formula; symmetry; method; remark; result
tetragonal Al4GaSb5; I-4m2; mBJ; -; directional harmonic mean hole mass ⟨1/mh*⟩⁻¹ 0.261 m0
trigonal Li2Nb2Se3Te; P3m1; LDA; -; "directional harmonic mean hole mass ⟨1/mh*⟩⁻¹ 0.678 m0; GH 49.32 GPa; VRH-averaged elastic modulus E 120.5 GPa; C11 158.7 GPa; C12 40.41 GPa"
rhombohedral I6K2ScTl; R3; r²SCAN; -; directional harmonic mean hole mass ⟨1/mh*⟩⁻¹ 1.251 m0
trigonal As2CsRbZn2; P-3m1; optB88-vdW; doubtful: the gap is so narrow that the bands may be inverted; directional harmonic mean hole mass ⟨1/mh*⟩⁻¹ 0.051 m0